Ge1 Ni1 Sr1 Zn2 [Cmcm] was studied in DFT (PBEsol), where its min. optical phonon freq. at Γ (imag. as negative) equals 33.48 cm^-1.

Within MACE-MPA-0 (machine-learned potential), BaCa2O3 (barium calcium oxide) [Immm] is found to have a min. optical phonon freq. at Γ (imag. as negative) of -94.71 cm^-1.